According to PBEsol on HSE06 geometries, Ta_Hf in polar orthorhombic HfO₂ [Pca2₁] (charge -2, spin 1/2, about C1 symmetry, nucleus: Hf with 7 O at 2.05 to 2.44 Å, 3.09 Å from the atom with the most spin) (remark: hardly checked against measurements for such a metal; this charge is never the stable one; the electron may be partly the host's own; the isotropic part lacks core polarization) has a ¹⁷⁷Hf isotropic hyperfine parameter a_iso of 26.3 MHz and a ¹⁷⁷Hf dipolar HFC A_dip (A∥ = A_iso + 2A_dip) of 4.48 MHz. At the r2SCAN on HSE06 geometries level, C on O's site next to Ti on Hf's site in HfZrO4 [Pc] (polar orthorhombic phase, Hf and Zr in alternate (001) planes, charge -1, spin 1/2, on the O site with 2 Hf and 1 Zr at a mean 2.11 Å, about C1 symmetry, nucleus: Hf with 6 O at 2.04 to 2.27 Å and 1 C at 2.25 Å, 2.25 Å from the atom with the most spin) (remark: hardly checked against measurements for such a metal; this charge is never the stable one; the isotropic part lacks core polarization) shows a ¹⁷⁷Hf isotropic hyperfine parameter a_iso of -10.6 MHz and a ¹⁷⁷Hf dipolar HFC A_dip (A∥ = A_iso + 2A_dip) of 0.73 MHz.